First-principles data

According to r2SCAN+rVV10, a (001) slab of (NO)(BF4) (Pnma) has an IP of 9.63 eV.
According to a thermal average over PBEsol's bands (fitted to HSE06's, with spin-orbit coupling), AgIn5Se8 (P-42m) has a hole transport effective mass m*σ from HSE06 bands of 1.468 m_0.